Computed values

At the HSE06 hybrid DFT level, Ni substituting for Pt (site 3 of 3) in Pt5Au in P4/mmm (10% Ni) shows a maximum local spin moment of 1.434 μ_B.
At the GGA-PBEsol level, a (110) slab of Hf2NbCN2 in I4mm, #107 (6.7 Å film) shows a DOS within ~0.2 eV of E_F of 0.329 states/eV per atom.
According to vdW-DF3-opt2, Mg2RhIn3 in Pmma has a DOS within ~0.4 eV of E_F of 0.349 states/eV per atom.
According to r2SCAN meta-GGA, a (100) slab of CaMn2NP in Cmcm, #63 (3.6 Å film) has a specific surface energy of 1.32 J/m^2.